HgAs2O6 (P-31m) by PET-OMat-S (machine-learned potential) -> lowest zone-center optical phonon frequency (negative if imaginary) 95.11 1/cm
Re2Zn (I4/mmm) by GGA-PBE -> lowest zone-center optical phonon frequency (negative if imaginary) 172.4 1/cm
In3GaSe4 (Cmmm) by PET-MAD-S 1.6 (machine-learned potential) -> lowest zone-center optical phonon frequency (negative if imaginary) -55.86 1/cm
In6AsSb5 (Cm) by MACE-MPA-0 (machine-learned potential) -> lowest zone-center optical phonon frequency (negative if imaginary) 35.27 1/cm
silver indium telluride (P-4m2) by GGA-PBE -> lowest zone-center optical phonon frequency (negative if imaginary) 31.71 1/cm
PdNiSn8 (C222) by GGA-PBE -> lowest zone-center optical phonon frequency (negative if imaginary) 43.35 1/cm
ordered PbS0.5Se0.5 (R-3m), (0001) plane strained biaxially by +1% by PET-MAD-S 1.6 (machine-learned potential) -> lowest zone-center optical phonon frequency (negative if imaginary) 45.03 1/cm
wurtzite ZnO (P63mc), +1.5% uniaxial strain along [11-20] by GGA-PBE -> lowest zone-center optical phonon frequency (negative if imaginary) 88.33 1/cm
ordered Cd0.5Hg0.5Te (P3m1) by PW91 -> lowest zone-center optical phonon frequency (negative if imaginary) 19.51 1/cm
Ir2ZnB2 (I4/mmm), (001) plane strained biaxially by -1.2% by GGA-PBE -> lowest zone-center optical phonon frequency (negative if imaginary) 130.4 1/cm
Ge2ZrHfO6 (P4/mmm) by MACE-MPA-0 (machine-learned potential) -> lowest zone-center optical phonon frequency (negative if imaginary) -253.1 1/cm
MgY2Te4 (P-6m2), +2% biaxial strain in the (0001) plane by LDA -> lowest zone-center optical phonon frequency (negative if imaginary) 25.00 1/cm
Ba2ZrTiO6 (Fm-3m), (001) plane strained biaxially by +2% by r²SCAN -> lowest zone-center optical phonon frequency (negative if imaginary) -132.6 1/cm
YGaN2 (R-3m), cell parameters taken from YInN2 by GGA-PBE -> lowest zone-center optical phonon frequency (negative if imaginary) -88.45 1/cm
Mn2HgSn (Pmmm) by GGA-PBE (remark: not the ground state) -> lowest zone-center optical phonon frequency (negative if imaginary) 53.42 1/cm
K2PtC2 (P-3m1) by GGA-PBE -> lowest zone-center optical phonon frequency (negative if imaginary) 51.97 1/cm
CoPdNi2Ge4 (Pm) by SevenNet-0 (machine-learned potential) -> lowest zone-center optical phonon frequency (negative if imaginary) 69.25 1/cm
Mg2ZnO3 (Immm), -2.4% (010) biaxial strain, out-of-plane dimension fixed by GGA-PBEsol -> lowest zone-center optical phonon frequency (negative if imaginary) 184.8 1/cm, average electronic part of the relative permittivity 3.691
InGaSe2 (P-3m1), +1.2% biaxial strain in the (0001) plane by PET-OMAD-S+D3(BJ) (machine-learned potential) -> lowest zone-center optical phonon frequency (negative if imaginary) 22.21 1/cm
ordered CoGa0.5Al0.5 (P4/mmm), (100) plane strained biaxially by +0.8% by GGA-PBE -> lowest zone-center optical phonon frequency (negative if imaginary) 180.5 1/cm
VWN2 (P-3m1) by GGA-PBEsol -> lowest zone-center optical phonon frequency (negative if imaginary) 209.8 1/cm
W2MoS9 (Cmmm) by PET-MAD-S 1.6 (machine-learned potential) -> lowest zone-center optical phonon frequency (negative if imaginary) -120.6 1/cm
half-Heusler titanium nickel tin, (001) plane strained biaxially by +0.75% by SevenNet-0+D3(BJ) (machine-learned potential) -> lowest zone-center optical phonon frequency (negative if imaginary) 174.5 1/cm
epsilon-indium monoselenide by PET-OMAD-S+D3(BJ) (machine-learned potential) -> lowest zone-center optical phonon frequency (negative if imaginary) 23.72 1/cm